Calculated properties

rhombohedral IGZO (R3m), Al-for-Ga substitution (Al<sub>Ga</sub>), ordered model, neutral
functional: HSE06
on-site force constant of Al (softest direction): 15.5 eV/Å²
on-site force constant of Al (intermediate direction): 22.4 eV/Å²
on-site force constant of Al (stiffest direction): 22.4 eV/Å²

4H-SiC (P63mc), Al on C's site, 4H polytype, hexagonal (h) C site, charge +1, 2 unpaired electrons
functional: HSE06
remark: its small supercell probably lowers the symmetry; from a small supercell, whose images affect the defect strongly
on-site force constant of Al (softest direction): 14.6 eV/Å²
on-site force constant of Al (intermediate direction): 14.8 eV/Å²
on-site force constant of Al (stiffest direction): 23.8 eV/Å²

cubic diamond (carbon), Al interstitial defect (Al<sub>i</sub>), charge -1
functional: PBEsol
remark: from a small supercell, whose images affect the defect strongly
on-site force constant of Al (softest direction): 24.7 eV/Å²
on-site force constant of Al (intermediate direction): 35.1 eV/Å²
on-site force constant of Al (stiffest direction): 40.5 eV/Å²

beta-Si3N4 (P63/m), Al on Si's site, charge -1
functional: HSE06
remark: its small supercell probably lowers the symmetry
on-site force constant of Al (softest direction): 23.7 eV/Å²
on-site force constant of Al (intermediate direction): 26.3 eV/Å²
on-site force constant of Al (stiffest direction): 29.1 eV/Å²